| Formula | Space group | Case | Functional | Remark | Overall reaction energy, normalized per atom removed [eV] |
|---|---|---|---|---|---|
| fluorinated monoclinic ZrO2(-111) surface at a F coverage of 18.0 nm⁻² | - | reaction Zr* + 4 F* + DME(g) → Zr vacancy + ZrF4(DME)(g) (DME = 1,2-dimethoxyethane) at a top Zr atom (originally bonded to 6 F; already out on the surface, 6.4 Å from its lattice site), with surface reconstruction, 1.33 nm² surface cell | HSE06-D3(BJ)//r²SCAN+rVV10 | not checked against measurements; the surface has many rebuilt forms, and lower ones may exist; the surface is metastable, as it has a lower form | 1.26 |
| LaCl3 (bulk) | P63/m | etch reaction LaCl3(s) + 3 CH3OH(g) → La(OCH3)3(g) + 3 HCl(g) | RPBE//r²SCAN+rVV10 | only r2SCAN+rVV10 has a lab check's verdict | 3.22 |
| α-AlF3(01-12) at its sixfold site | - | reaction Al* + 3 F* + 2 NH3(g) → Al vacancy + AlF3(NH3)2(g) at a top Al atom (originally bonded to 6 F), 1.92 nm² cell | RPBE//r²SCAN+rVV10 | not checked against measurements | 1.21 |
| ScF3 (bulk) | Pm-3m | etch reaction ScF3(s) + NH3(g) → ScF2(NH2)(g) + HF(g) | HSE06-D3(BJ)//r²SCAN+rVV10 | only r2SCAN+rVV10 has a lab check's verdict | 4.92 |
| bare Cu2O(111) | - | reaction Cu* + HCl(g) + 2 pyridine(g) → Cu vacancy holding 1 H + CuCl(py)2(g) (py = pyridine) at a top Cu atom (originally bonded to 1 O), 1.24 nm² cell | HSE06-D3(BJ)//r²SCAN+rVV10 | not checked against measurements; its electronic state is in doubt | 0.01 |
| CoCl2(10-14) facet | - | reaction Co* + 2 Cl* + 2 H2O(g) → Co vacancy + Co(OH)2(g) + 2 HCl(g) at a top Co atom (originally bonded to 5 Cl), surface unit cell of 1.49 nm² | ωB97M-V//r²SCAN+rVV10 | r2SCAN+rVV10 missed its lab check on which materials etch | 4.84 |
| SnF4(001) facet | - | reaction Sn* + 4 F* + 4 HNMe2(g) → Sn vacancy + Sn(NMe2)4(g) + 4 HF(g) at a top Sn atom (originally bonded to 6 F), surface unit cell of 1.65 nm² | HSE06-D3(BJ)//r²SCAN+rVV10 | r2SCAN+rVV10 missed its lab check on which materials etch | 6.07 |
| (111)-oriented bixbyite Y2O3 with a clean surface | - | reaction Y* + 3 HCl(g) + N2H4(g) → Y vacancy holding 3 H + YCl3(N2H4)(g) at a top Y atom (originally bonded to 5 O), surface unit cell of 1.94 nm² | ωB97M-V//r²SCAN+rVV10 | not checked against measurements | -1.60 |
| β-ZrF4(100) with one added ZrF4 unit | - | reaction Zr* + 4 F* + 3 HI(g) → ZrFI3(g) + 3 HF(g) at the added Zr atom (originally bonded to 6 F), surface unit cell of 1.54 nm² | rev-vdW-DF2//r²SCAN+rVV10 | r2SCAN+rVV10 missed its lab check on which materials etch | 2.37 |
| GaF3 (01-12) facet at its site of sixfold coordination | - | reaction Ga* + 3 F* + HNMe2(g) → Ga vacancy + GaF2(NMe2)(g) + HF(g) at a top Ga atom (originally bonded to 6 F), surface unit cell of 2.01 nm² | rev-vdW-DF2//r²SCAN+rVV10 | r2SCAN+rVV10 missed its lab check on which materials etch | 3.81 |
| HfF4(-111) facet | - | reaction Hf* + 4 F* + CH3OH(g) → Hf vacancy + HfF3(OCH3)(g) + HF(g) at a top Hf atom (originally bonded to 6 F), surface unit cell of 1.78 nm² | rev-vdW-DF2//r²SCAN+rVV10 | r2SCAN+rVV10 missed its lab check on which materials etch | 2.68 |